A C atom (in C3H9Si; bonded to 3 H and Si; one of 3 alike) of reacted SiHMe3 (split into C3H9Si (on O) and H (on Zr)) on bare monoclinic ZrO2(-111) (coverage 0.75 per nm²) was studied in r²SCAN+rVV10 (remark: other products may be lower), where its shortest C–H bond equals 1.09 Å, its distance from C to its farthest bonded H neighbor equals 1.10 Å, its bond distance R(C–Si) equals 1.87 Å and its vertical distance above the highest heavy atom of the adsorbate-free surface equals 1.9 Å.
Within r²SCAN+rVV10, a C atom (in C6H16HfN2; bonded to 2 H, N and C; C-N 1.49 Å, C-C 1.53 Å) of the adsorbed product of the step O-H* + O-Hf(NEtMe)3* → (O)2Hf(NEtMe)2* + HNEtMe (earlier: Hf(NEtMe)4 binds at O-H and loses NEtMe as HNEtMe) on hydroxyl-covered monoclinic HfO2(-111) with OH densities of 2.3 nm⁻² (terminal) and 2.3 nm⁻² (bridging) (areal coverage of 0.76 per square nanometer) (remark: the product may have lower forms) is found to have a shortest C–H bond of 1.09 Å, a distance from C to its farthest bonded H neighbor of 1.10 Å and a vertical distance above the highest heavy atom of the adsorbate-free surface of 1.3 Å.
A C atom (bonded to 3 H and N; one of 6 alike) of intact adsorbed Ta(NMe2)5 on bare RuAl(110) (coverage 1.00 per nm²) was studied in r²SCAN+rVV10 (remark: at best metastable, as a reacted form is lower), where its shortest C–H bond equals 1.08 Å, its distance from C to its farthest bonded H neighbor equals 1.10 Å, its bond distance R(C–N) equals 1.47 Å and its vertical distance above the highest heavy atom of the adsorbate-free surface equals 3.2 Å.
Within r²SCAN+rVV10, a C atom (in C9H23HfN2O; bonded to 3 H and N; 3.9 Å above the adsorbate-free surface's top heavy atom) of the adsorbed product of the step O-Hf(NEtMe)3* + iPrOH → O-Hf(NEtMe)2(OiPr)* + HNEtMe (earlier: Hf(NEtMe)4 binds at O-H and loses NEtMe as HNEtMe) on hydroxylated α-cristobalite SiO2(101) (single silanols, 4.9 OH/nm²) (areal coverage of 0.61 per square nanometer) (remark: the product may have lower forms) is found to have a shortest C–H bond of 1.09 Å, a distance from C to its farthest bonded H neighbor of 1.10 Å and a bond distance R(C–N) of 1.45 Å.
A C atom (in CH3; bonded to 3 H, and to 3 Ru of the surface) of reacted AlMe3 (split into C2H6Al (on O and Ru) and CH3 (on Ru)) on Ru(0001), with a quarter layer of O in hcp hollows (2×2) (coverage 0.99 per nm²) was studied in r²SCAN+rVV10 (remark: other products may be lower), where its shortest C–H bond equals 1.09 Å, its distance from C to its farthest bonded H neighbor equals 1.15 Å, its minimum C–Ru bond distance to the substrate equals 2.24 Å, its maximum bond length r_max(C–Ru_surf) equals 2.49 Å and its vertical distance above the highest heavy atom of the adsorbate-free surface equals 0.6 Å.
Within r²SCAN+rVV10, a C atom (bonded to 3 H and N; C-N 1.47 Å) of intact adsorbed Sn(NMe2)4 on bare amorphous InGaZnO4 substrate (areal coverage of 0.86 per square nanometer) (remark: one small patch, and a learned potential made the glass) is found to have a shortest C–H bond of 1.09 Å, a distance from C to its farthest bonded H neighbor of 1.10 Å and a vertical distance above the highest heavy atom of the adsorbate-free surface of 0.9 Å.
Within r²SCAN+rVV10, a C atom (in C2H6AlO3; bonded to 2 H, O and Al) of the adsorbed product of the step O-AlMe2* + O3 → O-AlMe(CH2-OOOH)* (earlier: AlMe3 monomer binds at O-H and loses Me as CH4) on hydroxylated α-Al2O3 (0001) facet with bridge-bonded OH at a surface concentration of 15.3/nm² (areal coverage of 0.73 per square nanometer) (remark: the product may have lower forms) is found to have a shortest C–H bond of 1.09 Å, a distance from C to its farthest bonded H neighbor of 1.10 Å, a bond distance R(C–O) of 1.44 Å, a bond distance R(C–Al) of 2.04 Å and a vertical distance above the highest heavy atom of the adsorbate-free surface of 2.6 Å.
Within r²SCAN+rVV10, a C atom (bonded to 3 H and N; one of 6 alike) of intact adsorbed HfCp(NMe2)3 on bare Ir(111) surface (areal coverage of 0.98 per square nanometer) is found to have a shortest C–H bond of 1.09 Å, a distance from C to its farthest bonded H neighbor of 1.11 Å, a bond distance R(C–N) of 1.47 Å and a vertical distance above the highest heavy atom of the adsorbate-free surface of 2.8 Å.
A C atom (in C9H24HfN3; bonded to 3 H and N; C-N 1.45 Å) of the adsorbed product of the step O-H* + Hf(NEtMe)4 → O-Hf(NEtMe)3* + HNEtMe on hydroxylated bixbyite In2O3(111), with 3.4 bridging OH per nm² (coverage 0.56 per nm²) was studied in r²SCAN+rVV10 (remark: the product may have lower forms), where its shortest C–H bond equals 1.09 Å, its distance from C to its farthest bonded H neighbor equals 1.10 Å and its vertical distance above the highest heavy atom of the adsorbate-free surface equals 4.7 Å.
Within r²SCAN+rVV10, a C atom (in C2H5Zn; bonded to 3 H and C) of reacted ZnEt2 (split into C2H5Zn (on W) and C2H5 (on W)) on bare W(110) surface (areal coverage of 0.88 per square nanometer) (remark: other products may be lower) is found to have a shortest C–H bond of 1.09 Å, a distance from C to its farthest bonded H neighbor of 1.10 Å, a carbon–carbon bond length of 1.53 Å and a vertical distance above the highest heavy atom of the adsorbate-free surface of 4.1 Å.
A C atom (bonded to 3 H and Si; one of 3 alike) of intact adsorbed SiMe3(NEt2) on bare Mo(110) surface (areal coverage of 0.89 per square nanometer) was studied in r²SCAN+rVV10, where its shortest C–H bond equals 1.09 Å, its distance from C to its farthest bonded H neighbor equals 1.10 Å, its bond distance R(C–Si) equals 1.87 Å and its vertical distance above the highest heavy atom of the adsorbate-free surface equals 3.3 Å.
A C atom (in C9H24HfN3; bonded to 2 H, N and C; one of 3 alike) of the adsorbed product of the step Hf(NEtMe)4 → Hf(NEtMe)3* + NEtMe* on clean TiN(100) (areal coverage of 0.86 per square nanometer) was studied in r²SCAN+rVV10 (remark: the product may have lower forms), where its shortest C–H bond equals 1.10 Å, its distance from C to its farthest bonded H neighbor equals 1.11 Å, its bond distance R(C–N) equals 1.46 Å, its carbon–carbon bond length equals 1.52 Å and its vertical distance above the highest heavy atom of the adsorbate-free surface equals 2.9 Å.
Within r²SCAN+rVV10, a C atom (bonded to 3 H and N; one of 8 alike) of intact adsorbed Sn(NMe2)4 on bare Si(100), with buckled dimers (p(2×2)) (coverage 0.85 per nm²) (remark: at best metastable, as a reacted form is lower) is found to have a shortest C–H bond of 1.09 Å, a distance from C to its farthest bonded H neighbor of 1.10 Å, a bond distance R(C–N) of 1.44 Å and a vertical distance above the highest heavy atom of the adsorbate-free surface of 1.6 Å.
A C atom (in C2H5; bonded to 2 H and C, and to 3 Co of the surface) of reacted EtI (split into C2H5 (on Co) and I (on Co)) on bare Co(0001) (coverage 1.19 per nm²) was studied in r²SCAN+rVV10 (remark: other products may be lower), where its shortest C–H bond equals 1.11 Å, its distance from C to its farthest bonded H neighbor equals 1.12 Å, its carbon–carbon bond length equals 1.53 Å, its minimum C–Co bond distance to the substrate equals 2.15 Å, its maximum bond length r_max(C–Co_surf) equals 2.19 Å and its vertical distance above the highest heavy atom of the adsorbate-free surface equals 1.7 Å.
Within r²SCAN+rVV10, a C atom (in C9H24HfN3; bonded to 3 H, C and Hf) of the adsorbed product of the step Hf(NEtMe)4 → Hf(NEtMe)3* + NEtMe* on clean (0001) surface of β-Si3N4 (areal coverage of 0.67 per square nanometer) (remark: the surface is metastable, as it has a lower form; the product may have lower forms) is found to have a shortest C–H bond of 1.09 Å, a distance from C to its farthest bonded H neighbor of 1.11 Å, a carbon–carbon bond length of 1.53 Å, a bond distance R(C–Hf) of 2.57 Å and a vertical distance above the highest heavy atom of the adsorbate-free surface of 1.9 Å.
Within r²SCAN+rVV10, a C atom (bonded to 3 H and N; one of 2 alike) of gaseous dimethylamine (HNMe2) (in the isolated-molecule limit) is found to have a shortest C–H bond of 1.09 Å, a distance from C to its farthest bonded H neighbor of 1.10 Å and a bond distance R(C–N) of 1.45 Å.